Simulation summary

Compound, Symmetry, Method, Compression modulus [GPa]
L21 Pd2MnIn, -, r2SCAN meta-GGA, 137
FeCN4H7S, P-1, r²SCAN+rVV10, 21
KBa2RuNb2O9, #194, r2SCAN meta-GGA, 163
Zn3Fe2In4Te12, #121, r²SCAN+rVV10, 32